PET-OMat-S (machine-learned potential) gives GeSi5C6 [P31m] (+0.5% biaxial strain parallel to (10-10)) a strain energy per atom of 0.887 meV/atom and an average in-plane stress (tensile positive) of 2.582 GPa.
SevenNet-l3i5 (machine-learned potential) gives epsilon-FeSi (+1.6% biaxial strain parallel to (001), zero out-of-plane strain) a strain energy per atom of 6.673 meV/atom and an average in-plane stress (tensile positive) of 5.888 GPa.
SevenNet-0 (machine-learned potential) predicts that Zr2TiGeO8 [Cm] (-3.6% biaxial strain parallel to (010), zero out-of-plane strain) has a strain energy per atom of 42.02 meV/atom and an average in-plane stress (tensile positive) of -14.96 GPa.
PET-OMat-S (machine-learned potential) gives Ag11CuSn4 [Amm2] (+2.4% biaxial strain in the (001) plane) a strain energy per atom of 4.748 meV/atom and an average in-plane stress (tensile positive) of 1.615 GPa.
GFN1-xTB (tight binding) gives rock-salt TiN [Fm-3m] (+3% biaxial strain in the (110) plane, other dimensions held) a strain energy per atom of 27.96 meV/atom and an average in-plane stress (tensile positive) of 14.02 GPa.
revPBE gives ordered Hf0.5Zr0.5O2 [P-4m2] (+3.6% axial strain along [001] at fixed cross-section) a strain energy per atom of 9.524 meV/atom and a stress along the uniaxial loading direction (positive for tension) of 6.745 GPa.
GFN1-xTB (tight binding) gives CoNiSi2 (cobalt nickel silicide) [Pmc21] (+1.5% biaxial strain parallel to (010)) a strain energy per atom of 3.958 meV/atom and an average in-plane stress (tensile positive) of 2.901 GPa.
r2SCAN+rVV10 gives dolomite CaMgC2O6 (-3.6% biaxial strain parallel to (0001)) a strain energy per atom of 20.37 meV/atom and an average in-plane stress (tensile positive) of -8.595 GPa.
MACE-MPA-0 (machine-learned potential) gives GeSiCSn [P3m1] (under uniaxial strain of +1.2% in the [0001] direction) a strain energy per atom of 1.142 meV/atom and a stress along the uniaxial loading direction (positive for tension) of 1.590 GPa.
GGA-PBEsol gives YLuO3 (yttrium lutetium oxide) [P3m1] (+3.6% biaxial strain parallel to (0001)) a strain energy per atom of 28.37 meV/atom and an average in-plane stress (tensile positive) of 9.336 GPa.
PET-OMAD-S (machine-learned potential) predicts that C54 TiSi2 [Fddd] (-1% uniaxial strain along [001]) has a strain energy per atom of 1.566 meV/atom and a stress along the uniaxial loading direction (positive for tension) of -3.715 GPa.
PET-MAD-S 1.6 (machine-learned potential) predicts that Ga2Al2GeO8 [C2/m] (+1% uniaxial strain along [010]) has a strain energy per atom of 0.848 meV/atom and a stress along the uniaxial loading direction (positive for tension) of 2.860 GPa.
GGA-PBEsol gives W2MoO9 (tungsten molybdenum oxide) [P-3m1] (+0.75% biaxial strain parallel to (0001)) a strain energy per atom of 1.319 meV/atom and an average in-plane stress (tensile positive) of 2.196 GPa.
PET-MAD-S 1.6 (machine-learned potential) gives the Nb-W compound NbW2 [I4/mmm] (+0.8% biaxial strain parallel to (001)) a strain energy per atom of 2.186 meV/atom and an average in-plane stress (tensile positive) of 2.617 GPa.
vdW-DF predicts that cubic SrTiO3 [Pm-3m] (+2% uniaxial strain along [001]) has a strain energy per atom of 3.260 meV/atom and a stress along the uniaxial loading direction (positive for tension) of 4.384 GPa.
SevenNet-0 (machine-learned potential) gives Tl2MnGeTe4 [I-42m] (-1.2% biaxial strain parallel to (001)) a strain energy per atom of 1.002 meV/atom and an average in-plane stress (tensile positive) of -0.413 GPa.